Simulation summary

Crystal & Symmetry & Case & Method & Remark & Result & lab value \\
\hline
tetragonal WNi6Zn & P4/mmm, #123 & - & HSE & - & electronic DOS in a window of about ±0.2 eV centered on the Fermi energy 0.185 states/eV per atom & - \\
triclinic ZnInAlSeS3 & P1, #1 & - & PET-OMAD-S (machine-learned potential) & - & vt (polycrystal) 2.409 km/s; Debye temperature from elastic wave velocities 280.9 K & - \\
elpasolite Cs2NaLuBr6 & Fm-3m, #225 & - & r²SCAN & - & effective mass of electrons 1.12 m_e & - \\
rhombohedral BaCdSe2O6 & R-3, #148 & - & r²SCAN & - & ΔEf -1.56 eV atom⁻¹ & - \\
orthorhombic ordered Ga0.8Al0.2Sb & Imm2, #44 & - & r2SCAN0 & - & computed direct band gap 1.929 eV & Ga0.8Al0.2Sb (alloy, F-43m): band gap = 0.94 eV (300 K, cast ingot, p-type 8.6e17 to 2.8e18 cm-3, optical) \\
Cu2HgSiSeS2Te & Cm & - & SevenNet-l3i5 (machine-learned potential) & - & lowest zone-center optical phonon frequency (negative if imaginary) 24.95 cm^-1 & - \\
CuAu-ordered Ga2AsP & P-4m2 & - & HSE & - & computed VBM–CBM gap 1.91 eV & GaP0.5As0.5 (alloy, F-43m): band gap = 2.05 eV \\
monoclinic HfZrNiS4 & Cm, #8 & - & r²SCAN & - & cell volume per atom 19.1 Å³ per atom & - \\
tetragonal SnPb5SiC & I-4, #82 & - & r²SCAN & doubtful: the cell and its end members may not have kept one structure & alloy formation enthalpy from the I-4 parent compounds SnPb5Si2 and SnPb5C2 9.891 meV atom⁻¹ & - \\
CsNaGe2F6 & Pm & - & GGA-PBEsol & without LO-TO splitting & highest optical phonon frequency at Γ 547 cm^-1 & - \\
monoclinic Hf2GeS4Se2 & Cm, #8 & uniaxially strained by -1% along [010] & HSE06+D3(BJ) & - & lowest zone-center optical phonon frequency (negative if imaginary) 56.00 cm^-1 & - \\
hexagonal MnCoGe & P63/mmc & - & BEEF-vdW & - & ΔEf -0.18 eV atom⁻¹ & - \\
Ti6Al2O & P-3m1 & on the lattice of Ti6In2O & GGA-PBEsol & without LO-TO splitting & highest optical phonon frequency at Γ 449 cm^-1 & - \\
Ga4BNP4 & Cm & - & PET-OMAD-S (machine-learned potential) & - & bulk modulus B 103 GPa & - \\
monoclinic SrBiF5 & C2/c, #15 & - & LDA & - & computed VBM–CBM gap 4.47 eV & - \\
orthorhombic Rb4AuI3 & Cmmm, #65 & - & r²SCAN & - & lattice constant a 10.33 angstrom; unit-cell edge length b 14.61 angstrom; lattice parameter c 5.165 angstrom; mass density 3.918 g/cm3; average nearest-neighbor distance 3.620 angstrom; shortest Au–neighbor distance in the first coordination shell 3.585 angstrom & - \\